rigid-ion Morse (force field) run on ordered Ge₀.₅Si₀.₅O₂ (#31), (100) surface, 5.6 Å slab finished: γ_surf = 1.26 J/m2
PET-OMat-S (machine-learned potential) run on GaBAl₂As₂Sb₂ (#8) finished: G_H = 38.29 GPa, Hill-averaged Young's modulus = 95.34 GPa, maximum phonon frequency at Γ (simulation cell) = 554.6 cm⁻¹, formation energy referenced to the Cm phases of GaAlAsSb and BAlAsSb = -27.19 meV atom⁻¹